Simulation summary

Zr2Pb2CGe3 (Pmm2, no. 25)
functional: DFT-HSE06
theoretical band gap: 0.0 eV

Zr4Fe4AlGa (C2/m, no. 12)
functional: DFT-r2SCAN
theoretical band gap: 0.0 eV